DFT results

compound	symmetry	method	remark	formation energy from the elements [eV atom⁻¹]	lab value
Ba2AlBiO6	Fm-3m	DFT-PBEsol	-	-2.36	-
14H-SiC	P3m1	DFT-HSE06	-	-0.31	SiC (phase not stated): formation enthalpy -65.3 kJ/mol (298 K, marked uncertain)
monoclinic Ni7V2	C2/m, No. 12	DFT-r2SCAN	-	-0.06	-
monoclinic SnPb3Se4	C2/m, No. 12	DFT (LDA)	doubtful: it includes the strain energy of another functional's geometry	-0.48	-